When a Hf atom (in Cl3Hf; bonded to 3 Cl, and to 3 O of the surface) of the adsorbed product of the step O-H* + HfCl4 → O-HfCl3* + HCl on α-quartz SiO2(10-10) with 7.6 vicinal silanols per nm² (θ = 0.76 nm⁻²) is calculated with r2SCAN+rVV10 (remark: the product may have lower forms), the shortest bond length Hf-Cl is 2.33 Å, the longest bond length Hf-Cl is 2.42 Å, the shortest bond length Hf-O (to the surface) is 1.94 Å, the longest bond length Hf-O (to the surface) is 2.55 Å and the height above the adsorbate-free surface's top heavy atom is 1.1 Å.